Computed values

F-43m GaAs containing 3.4×10²⁰ cm⁻³ of Mg_Ga defects (1.56% of Ga sites), neutral dopants arranged periodically, fixed undoped r2SCAN cell, without spin-orbit interaction
functional: LAK on r²SCAN geometries
remark: not checked against measurements
Fermi level below the valence band edge (undoped host with as many holes in jellium): 0.141 eV

hydrogenated amorphous silicon carbide (SiC:H) with 42% H (modelled as Si40C44H60), reaction Si-CH3 + NH3 → Si-NH2 + CH4 of one molecule with one Si-CH3 bond, at one 1.85 Å bond picked for a low transition state, with the attacked Si bonded to 4 C, and the leaving C to 3 H and 1 Si at angles of 105°, 111° and 116° to the bond
functional: PBE0-D3(BJ) on r²SCAN+rVV10 geometries
remark: the glass is a bond-switching model
computed gap of the cell at Γ (before the molecule comes): 4.57 eV
computed gap of the cell at Γ (with the molecule beside it, before it reacts): 4.55 eV
computed gap of the cell at Γ (at the transition state): 4.52 eV
computed gap of the cell at Γ (in the product): 4.57 eV

gas-phase dissociation GeMe3Et → GeMe2Et + CH3
functional: ωB97M-V//ωB97X-D3(BJ)
remark: not checked against measurements
bond dissociation energy at 0 K: 3.44 eV

Si substituting for Sc at the Σ11 (113)[1-10] symmetric tilt grain boundary in L12 Al3Sc, most stable site, one solute atom per 1.11 nm²
functional: r2SCAN
shortest Si-Al distance from the solute: 2.46 Å
shortest Si-Sc distance from the solute: 2.73 Å
Bader charge of the Si solute: -2.16 e
Voronoi volume of the Si solute: 16.9 Å³

corundum (Al<sub>2</sub>O<sub>3</sub>), Se<sub>O</sub> center, M<sub>tot</sub> = 0 μ_B at q = +2, M<sub>tot</sub> = 1 μ_B at q = +1
functional: r²SCAN + one-dimensional multiphonon theory with HSE06 coupling
remark: one charge is never the lowest (negative U); a lower electronic state was found; one vibration describes it poorly; such values missed their lab check badly, and real capture can be far faster
direct multiphonon capture cross-section at 300 K (hole capture at charge +1): 3.7e-18 cm²

clean c-TaN(100) with a distorted structure, C atom (in C5H7O; bonded to O and 2 C) of reacted acetylacetone (enol) (split into C5H7O (on Ta) and OH (on Ta)), θ = 0.65 nm⁻²
functional: RPBE ΔSCF on r²SCAN+rVV10 geometries
remark: its lab check passed, but had no case like this; the thin slab distorts; the surface is metastable, as it has a lower form; the slab is probably too thin, so it may be 0.4 eV off; other products may be lower
core-level C 1s binding energy (from the Fermi level, calibrated to one measured line): 285.04 eV

gas-phase dissociative attachment (e + C<sub>6</sub>F<sub>12</sub>O → C<sub>2</sub>F<sub>5</sub>⁻ + (CF<sub>3</sub>)<sub>2</sub>CFCO), parent molecule: perfluoro(2-methyl-3-pentanone)
functional: ωB97M-V//ωB97X-D3(BJ)
remark: not checked against measurements
thermochemical threshold energy at 0 K: 1.40 eV

SrCa<sub>2</sub>In<sub>2</sub>Ge (Cmcm, No. 63), r²SCAN geometry, a < b < c setting
functional: PBEsol
product ρλ of resistivity and mean free path (constant mean free path, along a): 14.9 ×10⁻¹⁶ Ω m²
product ρλ of resistivity and mean free path (constant mean free path, along b): 78.3 ×10⁻¹⁶ Ω m²
product ρλ of resistivity and mean free path (constant mean free path, along c): 91.4 ×10⁻¹⁶ Ω m²
product ρλ of resistivity and mean free path (constant mean free path, from the conductivity's mean over directions): 33.0 ×10⁻¹⁶ Ω m²

bulk crystalline ScF<sub>3</sub> (Pm-3m), etch reaction ScF3(s) + 2 HBr(g) → ScFBr2(g) + 2 HF(g)
functional: r²SCAN+rVV10
overall reaction energy per atom removed: 3.92 eV

thermally driven ALD of molybdenum on Mo(110) with [Mo(η5-C5H5)(CO)2(NO)] in the first half-cycle and O<sub>3</sub> in the second, doses: 10 Pa for 2 s then 100 Pa for 10 s, with 5 s purges
functional: a mean-field microkinetic model on RPBE//rev-vdW-DF2 (worse than guessing on published processes)
remark: this model missed its lab check; the model has no sink for the precursor's carbon, so any that stays limits growth; saturation is unsure, as dense layers rebuild the surface; self-limited growth, with solid Mo4O11 favoured; the cycles swing, perhaps falsely, and their mean is taken
net Mo growth per cycle (300 °C): 0.26 atoms/nm²

an O vacancy near the interface of amorphous Al2O3 on bixbyite In2O3(001), 4.7 Å into the bixbyite In2O3 from interface 1, total charge +2, reaction: H in the O vacancy + H on a nearby anion → the vacancy + H2
functional: HISS + transition-state theory with a kT/h prefactor
remark: one path at one site in one model; the H2 is bound to the site; not checked against measurements
log10 of the zero-point-corrected forward rate per second (at 125 °C): 0.6
log10 of the zero-point-corrected forward rate per second (at 400 °C): 5.8

Σ7 (111) twist grain boundary in fluorite CoSi2
functional: PBEsol + Landauer transport
remark: the same calculation in r2SCAN missed its lab check on pure metals' clean boundaries
specific resistance: 1.81 fΩ m²
mean electron reflection probability: 60.2 %
Landauer conductance per area: 0.3320 ×10¹⁵ S/m²

phosphorus-doped 2H-MoS<sub>2</sub> (P63/mmc) at a doping level of 3.7×10²⁰ atoms/cm³ (1% S-site substitution), bulk layered material, ordered neutral dopants, lattice constants fixed at pristine r2SCAN+rVV10 values, SOC neglected
functional: r²SCAN on r²SCAN+rVV10 geometries
remark: not checked against measurements
shift of the valence band edge on doping (aligned at the host's cores): 0.049 eV
spectral weight kept by the valence band edge: 96 %
share of the valence band edge on P: 2.0 %
shift of the conduction band edge on doping (aligned at the host's cores): 0.013 eV
spectral weight kept by the conduction band edge: 99 %
share of the conduction band edge on P: 0.1 %

non-crystalline HfO<sub>2</sub> with 6.7 surface OH groups per square nanometer, reaction O-[C4H12NSi]* + HfCpCl3 → O-Hf(C5H5)Cl2* + [C4H12NSi]Cl (HfCpCl3 = trichloro(cyclopentadienyl)hafnium) at a full inhibitor layer of bis(dimethylamino)dimethylsilane (bound by SiMe2(NMe2)2 + H* → SiC4H12N* + C2H7N; 1.7 per nm²), lateral cell area: 1.19 nm²
functional: HSE06-D3(BJ)//r²SCAN+rVV10
remark: not checked against measurements; one patch of a glass that a learned potential made
reaction energy (from the separated reactants to the adsorbed products): 0.15 eV
reaction energy (from the separated reactants to the separated products): 0.25 eV

polar orthorhombic (Pca21) HfO2 with La on 12.5% of the cation sites and Ta on 12.5% of the cation sites, stress-free, one quasi-random Hf24La4Ta4O64 cell
functional: r²SCAN+rVV10
remark: not checked against measurements; the polar phase is strongly distorted; uncertain, as one strain is very soft
Hill bulk modulus: 147 GPa
Hill shear modulus: 71 GPa

a-Si<sub>3</sub>N<sub>4</sub> with 4.3 NH<sub>2</sub>/nm² and 4.3 NH/nm², reaction C2H3O2* + H* → AcOH at a full inhibitor layer of acetic acid (bound by AcOH + NH2* → C2H3O2* + NH3; 4.3 per nm²), lateral cell area: 1.16 nm²
functional: transition-state theory on HSE06-D3(BJ)//r²SCAN+rVV10
remark: r2SCAN+rVV10 missed its lab check on layers' densities and losses; a higher saddle may lie on the way; its edge-sharing tetrahedra may be unusually reactive; one patch of a glass that a learned potential made; the loss may only thin the layer; the saddle may be that of another motion; the slab has a lower form
log10 of the net rate per site in s⁻¹, ignoring competing reactions (150 °C): -30.4
log10 of the net rate per site in s⁻¹, ignoring competing reactions (250 °C): -21.1
log10 of the net rate per site in s⁻¹, ignoring competing reactions (350 °C): -14.9
log10 of the net rate per site in s⁻¹, ignoring competing reactions (450 °C): -10.4